First-principles data

Formula & Case & Theory & Remark & Si-C distance at the transition state (a bond that the reaction breaks) [Å] & Lower bound on the transition state's imaginary frequency [cm-1] & Zero-point correction to the activation barrier [eV] \\
\hline
bare W(110) slab & reaction C7H18NO2Si* → C3H8N* + C4H10O2Si* at a full inhibitor layer of (3-aminopropyl)triethoxysilane (bound by APTES → SiC7H18NO2* + C2H5O*; 1.3 per nm²), 1.48 nm² cell & r2SCAN+rVV10 & - & 2.34 & 294 & -0.07 \\
bare Cu(111) slab & reaction SiC4H11* → C4H9* + SiH* + H* at a full inhibitor layer of butylsilane (bound by SiH3(nBu) → SiC4H11* + ½ H2; 6.1 per nm²), 1.48 nm² cell & r2SCAN+rVV10 & a surface atom is also pulled from its site & 2.73 & 110 & 0.00 \\
bare Co(0001) slab & reaction C6H17N2Si* → CH2* + C5H15N2Si* at a full inhibitor layer of bis(dimethylamino)dimethylsilane (bound by SiMe2(NMe2)2 → SiC6H17N2* + ½ H2; 0.7 per nm²), 1.47 nm² cell & r2SCAN+rVV10 & - & 2.24 & 127 & -0.04 \\
clean NiSi(010) (Pnma setting, b the shortest axis) & reaction C5H14NSi* → CH2* + C4H12NSi* at a full inhibitor layer of (dimethylamino)trimethylsilane (bound by SiMe3(NMe2) → SiC5H14N* + ½ H2; 0.9 per nm²), 1.13 nm² cell & r2SCAN+rVV10 & the slab has a lower form & 2.12 & 304 & -0.07 \\
Ru(0001), with a quarter layer of O in hcp hollows (2×2) & reaction C3H9Si* → CH3* + C2H6Si* at a full inhibitor layer of (dimethylamino)trimethylsilane (bound by SiMe3(NMe2) → SiC3H9* + C2H6N*; 1.1 per nm²), 1.76 nm² cell & r2SCAN+rVV10 & - & 2.03 & 162 & -0.06 \\
bare Mo(110) & reaction C3H9Si* → CH3* + C2H6Si* at a full inhibitor layer of (diethylamino)trimethylsilane (bound by SiMe3(NEt2) → C4H10N* + SiC3H9*; 1.3 per nm²), 1.54 nm² cell & r2SCAN+rVV10 & - & 2.30 & 263 & -0.04 \\